crystal	symmetry	case	method	net spin on the atom (in its Voronoi cell) [electrons]
zinc-blende GaAs	F-43m	N on As's site next to a vacancy of Ga, charge -2, spin 1/2, about C1 symmetry, nucleus: Ga with 4 As at 2.46 to 2.50 Å, 2.47 Å from the atom with the most spin	PBEsol on HSE06 geometries	0.030